LDA+SOC gives Mo2C (space group Pnnm) (on the lattice of Nb2C) a near-Fermi-level density of states (DOS, window half-width ≈ 0.2 eV) of 0.658 states/eV per atom.